Computed values

amorphous Si<sub>3</sub>N<sub>4</sub> with 4.3 NH<sub>2</sub> and 4.3 NH per 100 Å² of surface, reaction Ru(tmm)(CO)3 → Ru(tmm)(CO)2* + CO (Ru(tmm)(CO)3 = tricarbonyl(trimethylenemethane)ruthenium) at a full inhibitor layer of hexafluoroacetylacetone (enol) (bound by Hhfac + NH2* → C5HO2F6* + NH3; 1.7 per nm²), lateral cell area: 1.16 nm² by rev-vdW-DF2//r2SCAN+rVV10 (remark: not checked against measurements; an unconfirmed saddle; its edge-sharing tetrahedra may be unusually reactive; one patch of a glass that a learned potential made; the slab has a lower form) => E<sub>TS</sub> relative to the separated reactants 2.15 eV, transition-state energy relative to the adsorbed state 2.59 eV, TS energy on the inhibited surface relative to that on the uninhibited surface, each at its best site 1.17 eV
Ge(111) with a monolayer of Cl (one on each outermost Ge atom), etch step (*Ge)3GeCl + H2O(g) → (*Ge)3Ge(OH) + HCl(g) (H2O replacing Cl), periodic slab with a lateral area of 1.25 nm² by transition-state theory on HSE06-D3(BJ)//r2SCAN+rVV10 with a ωB97M-V cluster correction (remark: r2SCAN+rVV10 missed its lab check on barriers) => log₁₀[r(1 Torr, 25 °C)/s⁻¹] for reaction from the gas phase (r per free site) -12.7, log₁₀[r(1 Torr, 250 °C)/s⁻¹] for reaction from the gas phase (r per free site) -6.7, log₁₀[r(1 Torr, 600 °C)/s⁻¹] for reaction from the gas phase (r per free site) -3.3, common logarithm of the rate coefficient in s⁻¹ for crossing the barrier from the adsorbed state at 25 °C -6.1
bulk CuCl2 in C2/m, etch reaction CuCl2(s) + Hhfac(g) → CuCl(hfac)(g) + HCl(g) by rev-vdW-DF2//r2SCAN+rVV10 (remark: only r2SCAN+rVV10 has a lab check's verdict) => overall energy of reaction per atom etched 1.39 eV
SeMoS/SMoSe bilayer of Janus MoSSe in the AbA BcB configuration, planes listed from the bottom, A/B/C for anions, doped via symmetric top and back gates, Fermi-Dirac smearing of 300 K, coordinates frozen, lower vacuum potential subtracted from upper, both extrapolated to halfway between the outermost atoms by DFT-LDA (remark: the same calculation in r2SCAN+rVV10 missed its lab check) => electrostatic potential step at n<sub>e</sub> = 3×10¹³ cm⁻² -49.8 mV
dissociative electron ionisation of an isolated Rh(O)H<sub>2</sub> molecule giving neutral Rh(O)H, H⁺ and 2 outgoing electrons by ωB97M-V//ωB97X-D3(BJ) (remark: not checked against measurements) => 0 K thermochemical limit for the reaction 15.91 eV
dissociative attachment of a free electron to SiH<sub>2</sub>ClI (gas phase, products SiH<sub>2</sub>I⁻ and Cl) by r2SCAN-D4//ωB97X-D3(BJ) (remark: not checked against measurements) => 0 K thermochemical limit for the reaction 2.46 eV
cyclo[CCH<sub>2</sub>CH<sub>2</sub>CH(O)CHCH<sub>2</sub>CH<sub>2</sub>CH]* + O* → cyclo[CCH(O)CH<sub>2</sub>CH<sub>2</sub>CCHCH<sub>2</sub>CH<sub>2</sub>]* + OH* on Rh(211) by rev-vdW-DF2 => length of the breaking C-H bond in the transition state 1.44 Å, d(H–O) at the transition state for the incipient bond 1.40 Å, TS imaginary mode frequency with a frozen slab (absolute value) 1471 cm-1, net atomic Bader charges summed over the adsorbate in the transition state -1.28 e, zero-point energy contribution to the forward activation barrier -0.13 eV
RhAl in Pm-3m, Rh on Al's site paired with one Al vacancy by RPBE (remark: the same calculation in r2SCAN missed its lab check on diffusion in compounds) => E<sub>m</sub> 1.82 eV, activation enthalpy of diffusion, ΔH<sub>f</sub> + ΔH<sub>m</sub>, at stoichiometry and 300 °C 5.06 eV
SnF<sub>4</sub>(001) slab, reaction Sn(acac)* + F* + Hacac(g) → Sn(acac)2* + HF(g) at a top Sn atom (originally bonded to 6 F), lateral cell area of 1.65 nm² by RPBE//r2SCAN+rVV10 (remark: not checked against measurements) => energy change on ligand uptake 0.22 eV
reaction CrO<sub>2</sub>(OH)(g) + e⁻ → CrO<sub>2</sub>(g) + OH⁺(g) + 2e⁻ by r2SCAN-D4//ωB97X-D3(BJ) (remark: not checked against measurements; the double hybrid and the other functionals disagree) => 0 K thermochemical limit for the reaction 17.37 eV
low quartz (SiO<sub>2</sub>), hydrogen–hydrogen complex (H<sub>i</sub>–H<sub>i</sub>), charge -1, spin 1/2, about C2 symmetry, nucleus: Si with 2 H at 1.63 Å and 4 O at 1.68 to 1.73 Å, 1.63 Å from the atom with the most spin by hybrid DFT (HSE06) (remark: this charge is never the stable one; the isotropic part lacks core polarization) => ²⁹Si isotropic hyperfine coupling constant 60.9 MHz, silicon-29 dipolar hyperfine coupling constant (A∥ − A<sub>iso</sub>)/2 -12.6 MHz
the gas-phase silylation Pt(CH3)2(cod) + SiH4 → Pt(SiH3)(CH3)(cod) + CH4, cod: 1,5-cyclooctadiene by transition-state theory with Eckart tunneling on PBE0-D3(BJ)//ωB97X-D3(BJ) (remark: not checked against measurements) => decadic logarithm of the reaction rate constant in cm³ per molecule per second at 100 °C in the high-pressure limit -22.9, decadic logarithm of the reaction rate constant in cm³ per molecule per second at 200 °C in the high-pressure limit -21.1, decadic logarithm of the reaction rate constant in cm³ per molecule per second at 300 °C in the high-pressure limit -19.8, decadic logarithm of the reaction rate constant in cm³ per molecule per second at 400 °C in the high-pressure limit -18.9
gaseous MoCl5(SMe), name: pentachloro(methanethiolato)molybdenum by ωB97X-D3(BJ) => Mo partial atomic charge (Hirshfeld) 0.60 e, min. signed Hirshfeld charge on one Cl atom -0.20 e, Hirshfeld charge of the most positive chlorine atom -0.11 e, Hirshfeld charge on the methanethiolato ligand 0.18 e
gas-phase dissociative ionization e⁻ + SnMe3(OSiH3) → SnMe3⁺ + SiH3O + 2 e⁻ by PBE0-D3(BJ)//ωB97X-D3(BJ) (remark: not checked against measurements) => 0 K thermochemical limit for the reaction 10.50 eV
loss of one H atom from adsorbed CH<sub>3</sub>NH<sub>2</sub> to the Al/Co-terminated CoAl(110) surface, leaving CH<sub>2</sub>NH<sub>2</sub>* and H* by optB88-vdW//rev-vdW-DF2 (remark: the same calculation in rev-vdW-DF2 missed its lab check) => activation energy from the adsorbed reactant 0.89 eV, E<sub>TS</sub> relative to the gas-phase reactant -0.21 eV
clean Si(001)-2×1, strained by −3.0% in its plane, neutral C atom on Si's site, periodic cell with a 2.22 nm² cross section by r2SCAN+rVV10 => mean length of the C atom's bonds to the host (in the ninth atomic layer) 1.98 Å
cyclo[CCCH2CH2CHCCH2CH] adsorbed on Ir(211) by optB88-vdW//rev-vdW-DF2 (remark: the same calculation in rev-vdW-DF2 missed its lab check) => E<sub>f</sub> (vs. CH<sub>4</sub>(g), H<sub>2</sub>(g)) 6.22 eV
Al<sub>3</sub>Ti in I4/mmm, tetragonal, titanium-on-aluminum antisite (Ti<sub>Al</sub>), site with mult. 2, site symm. 4/mmm, Al3Ti-type (D0_22) structure by PBEsol + dilute-defect thermodynamics (remark: not checked against measurements) => E<sub>f</sub>^eff (300 °C, stoichiometric) 1.27 eV, E<sub>f</sub>^eff (300 °C, 0.2 at.% excess Al) 2.54 eV, E<sub>f</sub>^eff (300 °C, 0.2 at.% excess Ti) 0.00 eV
a free-standing (-111) film of 6 cation layers cut from monoclinic (P21/c) ZrO2, bare, doped with 1 Al for Zr and 1 interstitial H per 44 Å² cell, dopants in the second cation layer by one-shot HSE06 on r2SCAN+rVV10 orbitals and geometries (remark: the same calculation in r2SCAN+rVV10 missed its lab check) => ΔE<sub>seg</sub> vs. mid-slab site (< 0 if segregation is favored) -0.226 eV per Al
monoclinic HfO2 in P21/c, Pd on Hf's site, charge -2 by DFT (r2SCAN) (remark: such values missed their lab check, which had only other elements; the frozen core may make Hf's shifts 10 to 20% too large) => initial-state Hf 4f core-level binding energy shift relative to the pristine crystal for an atom 4.0 Å from the defect center -0.72 eV, initial-state Hf 4f core-level binding energy shift relative to the pristine crystal for an atom 4.1 Å from the defect center -0.56 eV, initial-state Hf 4f core-level binding energy shift relative to the pristine crystal for an atom 4.5 Å from the defect center -0.51 eV
otherwise clean Si0.5Ge0.5(001)-2×1, strained to the lattice of Si (−2.0%), reaction Cl* + H* → HCl(g) (recombinative desorption) at neighbouring atoms of two dimers in one row (Ge-Cl and Ge-H), 2.36 nm² cell by transition-state theory on HSE06-D3(BJ)//r2SCAN+rVV10 (remark: r2SCAN+rVV10 missed its lab check on barriers; one random arrangement of the alloy; the products lie above the transition state; the saddle may be that of another motion) => log10 of the rate constant in s⁻¹ at 400 °C 4.4, log10 of the rate constant in s⁻¹ at 600 °C 6.7, log10 of the rate constant in s⁻¹ at 800 °C 8.2, log10 of the rate constant in s⁻¹ at 1000 °C 9.2
amorphous In-Ga-Zn oxide (In:Ga:Zn = 3:1:1), In atom (bonded to 5 O; 3.55 Å from the defect) at an O vacancy holding one H (charge +1; as H on metal; the missing O was bonded to 2 In, 1 Ga and 1 Zn; nearest metals Ga at 1.9 Å, In at 2.4 Å, In at 2.5 Å, Zn at 2.6 Å and In at 3.4 Å) by DFT (r2SCAN) (remark: such values missed their lab check, which had only other elements; a learned potential made the glass) => ¹¹⁵In NQCC (C_Q) 188 MHz, electric-field-gradient (EFG) asymmetry η 0.84
Si-site B at the (113) twin boundary in the C54 phase of TiSi<sub>2</sub>, areal solute density 1/0.72 nm⁻², indices referred to a cell with a < b < c by DFT (r2SCAN) (remark: not checked against measurements; the solute relaxes over 1 Å off that site) => ΔE<sub>seg</sub> for the lowest-energy segregation site, bulk TiSi<sub>2</sub> substitutional reference (negative = attractive) -1.74 eV
gas-phase reaction NbPhF4 → NbF4 + Ph by r2SCAN-D4//PBE0-D3(BJ) (remark: not checked against measurements) => BDE_298 271.9 kJ/mol
polar o-phase (Pca21) Hf<sub>0.5</sub>Zr<sub>0.5</sub>O<sub>2</sub> (001) film with 6 layers of metal ions and vacuum on both sides, polar axis c, Hf and Zr in alternate planes, 1×2 cell, with 2 × (OH⁻ added on the positive face and H⁺ added on the negative face), doped with 2 Gd for Hf and 1 O vacancy per 53 Å² cell, dopants in the outermost cation layer at the polarization's negative face by r2SCAN on r2SCAN+rVV10 geometries (remark: not checked against measurements) => solution energy relative to bixbyite Gd<sub>2</sub>O<sub>3</sub> and monoclinic HfO<sub>2</sub> -0.417 eV per Gd
hydroxylated α-Al<sub>2</sub>O<sub>3</sub>(0001) surface with 15.3 bridging OH groups per nm², C atom (in C6H17HfN2O; bonded to 2 H, N and C; one of 2 alike) of the adsorbed product of the step O-Hf(NEtMe)3* + H2O → O-Hf(NEtMe)2(OH)* + HNEtMe (earlier: Hf(NEtMe)4 binds at O-H and loses NEtMe as HNEtMe), at a coverage of 0.73/nm² by PBEsol ΔSCF on r2SCAN+rVV10 geometries (remark: its lab check passed, but had no case like this; the product may have lower forms) => C 1s BE (vs. E<sub>vac</sub> of the adsorbate-free surface, one-point calibration to experiment) 289.52 eV
vapor-phase ligand metathesis of TiF<sub>4</sub> with SiH<sub>2</sub>Cl<sub>2</sub> giving TiHF<sub>3</sub> and SiHCl<sub>2</sub>F by CCSD(T)//ωB97X-D3(BJ) (remark: not checked against measurements; its basis overbinds saddles with such heavy atoms, so the barrier is probably too low) => activation enthalpy at 298 K relative to the separated reactants on the singlet surface 88.1 kJ/mol
D022 VNi3 in I4/mmm by RPBE (remark: not checked against measurements) => areal ballistic conductance for transport normal to the (001) plane 0.612 ×10¹⁵ S/m², areal ballistic conductance for transport normal to the (100) plane 0.588 ×10¹⁵ S/m², areal ballistic conductance for transport normal to the (110) plane 0.626 ×10¹⁵ S/m², areal ballistic conductance for transport normal to the (101) plane 0.589 ×10¹⁵ S/m², areal ballistic conductance for transport normal to the (111) plane 0.625 ×10¹⁵ S/m², orientation-averaged ballistic conductance per unit area 0.612 ×10¹⁵ S/m²
β-Ga2O3 in C2/m, Co on Ga's site, charge -1, spin 3/2, on the Ga site with 6 O at a mean 2.00 Å, about Cs symmetry, nucleus: O with 2 Ga at 1.81 Å and 1 Co at 2.00 Å, 2.0 Å from the atom with the most spin by hybrid DFT (HSE06) => ¹⁷O HFC principal value A<sub>ii</sub> (lowest in magnitude) -14.3 MHz, principal component of A(¹⁷O) with the second-largest magnitude -17.5 MHz, ¹⁷O principal hyperfine coupling constant (largest in magnitude) -21.0 MHz, A<sub>iso</sub>^core(¹⁷O) 1.52 MHz
Ge–H bond cleavage in the germanium cluster model GeH(GeH<sub>3</sub>)<sub>2</sub>-H by HF<sub>2</sub>⁻ in aqueous solution, 1 M etchant, +2 explicit H2O, direct reaction, no adduct formed by PBE0-D3(BJ)/SMD//B3LYP-D4 (remark: this method missed its lab check) => free energy of the pre-reaction complex with respect to the isolated reactants at 25 °C 29.9 kJ/mol, activation free energy ΔG‡ for Ge–H scission with Ge–F bond formation and H transfer at 25 °C (referenced to infinitely separated reactants) 132.2 kJ/mol, relative free energy of the product complex (PC) at 25 °C, with the sum of the isolated reactants set to zero 34.5 kJ/mol
AlHMe2 adsorbed on bare Mo(110), molecular adsorption, coverage 0.89 nm⁻² by r2SCAN+rVV10 (remark: partly dissociated, with a bond stretched by over 18%; at best metastable, as a reacted form is lower in r2SCAN+rVV10) => shortest adsorbate–surface Al–Mo distance 2.66 Å, shortest adsorbate–surface C–Mo distance 2.33 Å, shortest adsorbate–surface H–Mo distance 1.82 Å, largest adsorption-induced change in Al-C bond length 0.472 Å, largest adsorption-induced change in Al-H bond length 0.230 Å, largest adsorption-induced change in C-H bond length 0.048 Å
TiN(001)/a-HfO<sub>2</sub>/a-SiO<sub>2</sub>/TiN(001) with 1.7 nm⁻² of excess O, added O atom (bonded to 4 Ti at 1.89 to 1.91 Å; 3.2 Å into the electrode from the electrode's outer plane against the amorphous HfO2) at interstitial O (3.2 Å into the electrode from the electrode's outer plane against the amorphous HfO2) in a stack by PBEsol ΔSCF on r2SCAN geometries (remark: atoms' shifts narrowly missed their lab check; one small model of the interface; the shift's zero is unsure by a few tenths of an eV; includes this model's interface dipole) => ΔBE(O 1s) vs. the defect-free a-HfO<sub>2</sub> average at 3–5.5 Å from the metal -0.53 eV, O 1s binding energy shift due to initial-state effects, taking as reference the mean line 3 to 5.5 Å from the metal in the defect-free amorphous HfO<sub>2</sub> layer 0.28 eV, screening part of the O 1s XPS chemical shift, measured from the mean line position 3–5.5 Å away from the metal in amorphous HfO<sub>2</sub> with the defect absent -0.81 eV